1. Zr4TiNbN6 (P3m1), neutral Zr-on-Nb antisite, 48-atom cell: PBEsol density of states within about 0.4 eV of the Fermi level 0.355 states/eV per atom
2. C2Nb4SiSn (P-6m2): PBEsol density of states within about 0.4 eV of the Fermi level 0.472 states/eV per atom